Calculated properties

- (0001) face of alpha-quartz SiO2 bearing 9.7 fluorine atoms per square nanometer, etch step (*O)2SiF2 + CH3F(g) → (*O)SiF3 + *OCH3 (CH3F breaking the Si-O back bond), 1.44 nm² supercell: HSE06-D3(BJ)//r2SCAN+rVV10 with a ωB97M-V cluster correction (remark: not checked against measurements) energy change on adsorption of the intact reactant (negative if bound) -0.20 eV, product energy relative to the separated reactants 0.48 eV
- mono-F-terminated Si(100)-(2×1) (one F bonded to each dimer atom), etch step (*Ge)2(*SiF)SiF + HF(g) → (*Ge)2SiF2 + *SiHF (HF breaking the Si-Si dimer bond; Ge in place of two of the site's Si neighbours), surface unit cell of 1.18 nm²: RPBE//r2SCAN+rVV10 (remark: not checked against measurements) energy of adsorption before the reaction step (negative if bound) 0.06 eV, reaction energy relative to the separated reactants -0.91 eV